Calculated properties

Ca$_{2}$ZnIn$_{2}$ [No. 38]; DFT-r2SCAN; shear modulus 23.3 GPa; Young's modulus 58.5 GPa; Poisson ratio 0.26; density 4.83 g/cm³; hydrostatic bulk modulus 38.1 GPa; universal anisotropy index 1.0